Calculated properties

Task: estimate the DFT-r2SCAN result for Ca2RhAl3 in P63/mmc.
Answer: ΔEf -0.61 eV atom⁻¹

Q: What does DFT-HSE06 give for In6Se7 in P21/m?
A: The ΔEf is -0.58 eV atom⁻¹.